Simulation summary

formula	symmetry	system	functional	remark	formation energy [eV/atom]
monoclinic NiRh₇Pd₂	C2, monoclinic	-	r²SCAN+rVV10	doubtful: it includes the strain energy of another functional's geometry	0.07
cubic ScZrCoZn	F-43m, cubic	-	DFT-PBEsol	-	-0.29
orthorhombic NaScP₂S₆	Fdd2, orthorhombic	-	DFT (LDA)	doubtful: it includes the strain energy of another functional's geometry	-0.95
rhombohedral Rb₄PtAs₂	R-3m, rhombohedral	-	PET-OMat-S (machine-learned potential)	-	-0.39
tetragonal RhCo	P4/mmm, tetragonal	-	DFT-r2SCAN	-	0.01
orthorhombic HgZn₂SSe₂	Imm2, orthorhombic	-	MS1	doubtful: it includes the strain energy of another functional's geometry	-0.51
Ir5Rh4	Immm	-	SevenNet-l3i5 (machine-learned potential)	-	-0.01
BiSbSe3	Cm	-	DFT-r2SCAN	doubtful: it includes the strain energy of another functional's geometry	-0.34
tetragonal Hf₂RuPdBi₂	I-42d, tetragonal	-	DFT-PBEsol	-	-0.45
orthorhombic CrCo	Pmma, orthorhombic	-	r²SCAN-L	doubtful: it includes the strain energy of another functional's geometry	0.14
tetragonal MgAg₂SiSe₄	I-42m, tetragonal	-	SevenNet-l3i5 (machine-learned potential)	-	-0.51
tetragonal Sr₅Au₄Ge	P4/mmm, tetragonal	-	DFT-PBEsol	-	-0.64
monoclinic Ru₅Rh	C2/m, monoclinic	-	DFT-HSE06	doubtful: it includes the strain energy of another functional's geometry	0.01
orthorhombic AlB₂PAs₂	Imm2, orthorhombic	-	DFT-r2SCAN	-	-0.22
Rb4Zn2PbSn	Amm2	-	DFT-HSE06	doubtful: it includes the strain energy of another functional's geometry	-0.15
tetragonal Sr₄RhAu	P4/mmm, tetragonal	-	DFT-PBEsol	-	-0.31
BaAg2GeSe3S	Cm	-	revTPSS	doubtful: it includes the strain energy of another functional's geometry	-0.72
Co12CuPd3	P-6m2	-	DFT-PBEsol	-	0.07
rhombohedral Ta₂VMo₃	R-3m, rhombohedral	-	DFT-PBEsol	-	-0.05
tetragonal IrRh₄Al₅	P4/mmm, tetragonal	-	DFT (LDA)	doubtful: it includes the strain energy of another functional's geometry	-1.08
tetragonal NiAsO₄	I4₁md, tetragonal	-	DFT-PBEsol	-	-1.05
monoclinic Pt₃SeS₅	Cm, monoclinic	isolated sheet, 1 layer	rVV10	-	-0.33
hexagonal TaTiPtAl₃	P6₃mc, hexagonal	-	DFT-PBEsol	-	-0.63
orthorhombic TiV₂Ir	Ama2, orthorhombic	-	DFT-PBEsol	-	-0.53